HfNi₂Cu (space group #123)
functional: MACE-MPA-0 (machine-learned potential)
bulk modulus B: 153 GPa